Calculated properties

According to r2SCAN+U, the (201) surface plane of monoclinic Zn₂Ni₃O₈ (C2/m, monoclinic) (outermost layer a half layer of Ni, subsurface 2 O) has a surface energy of 1.12 J/m2.